Calculated properties

| compound | symmetry | system | theory | remark | lowest stable charge state [e] |
|---|---|---|---|---|---|
| orthorhombic Si$_{2}$CN$_{4}$ | Aea2 | C-site Bi (BiC) | r2SCAN with HSE06 band edges | the carriers may be the host's own; a charge may not be stable; a further charge may be stable; this method missed its lab check | -3 |
| tetragonal ZrO$_{2}$ | P4$_{2}$/nmc | Fe interstitial (Fe$_{\mathrm{i}}$) | HSE | a lower state may be missing; a further charge may be stable; this method missed its lab check | -2 |
| cubic ordered AlSb$_{0.75}$As$_{0.25}$ | P$\bar{4}$3m | Al-site Rh (RhAl), ordered phase of the alloy | r2SCAN+rVV10 with HSE06 band edges | a further charge may be stable | -1 |
| rhombohedral Bi$_{2}$Se$_{3}$ | - | C interstitial (C$_{\mathrm{i}}$) | DD-RSH-CAM | a charge may not be stable; a lower state may be missing; a further charge may be stable; this method missed its lab check | -2 |
| rhombohedral LaAlO3 | R-3c | interstitial Ni | r2SCAN with HSE06 band edges | a lower state may be missing; a further charge may be stable | 0.00 |
| cubic ordered In$_{0.25}$Al$_{0.75}$P | P$\bar{4}$3m | Al-site W (WAl), ordered phase of the alloy | DD-RSH-CAM | - | -1 |
| rhombohedral TiBaO$_{3}$ | - | Ba-site Nb (NbBa) | r2SCAN with HSE06 band edges | a lower state may be missing; a further charge may be stable | 1 |
| cubic ordered Mg$_{0.75}$Cd$_{0.25}$Te | P$\bar{4}$3m | Ag interstitial (Ag$_{\mathrm{i}}$), ordered phase of the alloy | r2SCAN+rVV10 with HSE06 band edges | a lower state may be missing; the guest may have taken a host atom's site | -1 |
| 1T-HfS2 | P-3m1 | B on S's site | HSE | a charge may not be stable; a further charge may be stable | -2 |
| MgZnSe2 | P-4m2 | Nb on Zn's site, an ordered alloy | r2SCAN+rVV10 with HSE06 band edges | - | 0.00 |
| InAlP2 | P-4m2 | Zr on In's site | DD-RSH-CAM | a lower state may be missing; a charge may not be stable; a further charge may be stable; this method missed its lab check | -1 |
| tetragonal ZrSiO$_{4}$ | I4$_{1}$/amd | Si-site Re (ReSi) | r2SCAN with HSE06 band edges | a further charge may be stable; the carriers may be the host's own; a charge may not be stable | -5 |
| rhombohedral TiZrPb$_{2}$O$_{6}$ | R3m | Ti-site Fe (FeTi) | DD-RSH-CAM | the carriers may be the host's own; a charge may not be stable; this method missed its lab check | -4 |
| wurtzite BeO | - | O-site Se (SeO) | DD-RSH-CAM | a further charge may be stable; the carriers may be the host's own | -2 |
| cubic Sc2O3 | Ia-3 | Rh on Sc's site, on the 8a site with 6 O neighbours at a mean 2.12 Å | DD-RSH-CAM | a further charge may be stable | -4 |
| monoclinic Al$_{7}$BN$_{8}$ | Cm | Pt interstitial (Pt$_{\mathrm{i}}$), ordered phase of the alloy | DD-RSH-CAM | a further charge may be stable; a lower state may be missing; a charge may not be stable; the carriers may be the host's own; this method missed its lab check | -4 |
| zinc-blende BP | - | B-site Ir (IrB) | HSE | - | -1 |
| CuAu-ordered GaAlAs2 | P-4m2 | Nb on Al's site, an ordered alloy | HSE | - | 0.00 |
| In3AlAs4 | P-43m | Re on In's site, an ordered alloy | DD-RSH-CAM | - | 0.00 |
| cubic BN | - | Pt interstitial (Pt$_{\mathrm{i}}$) | HSE | a lower state may be missing; the guest may have taken a host atom's site; a further charge may be stable; this method missed its lab check | -1 |
| monoclinic As2Se3 | P21/c | interstitial Co | HSE | a lower state may be missing; a charge may not be stable; a further charge may be stable; this method missed its lab check | -2 |
| rock-salt PbSe | Fm-3m | interstitial Ru | HSE | a lower state may be missing; this method missed its lab check | 0.00 |
| WO3 | P21/c | Pd on W's site | HSE | a further charge may be stable | -3 |
| ordered Hf$_{0.5}$Zr$_{0.5}$O$_{2}$ | Cmmm | Hf-site Re (ReHf) | HSE | a charge may not be stable; the carriers may be the host's own | -3 |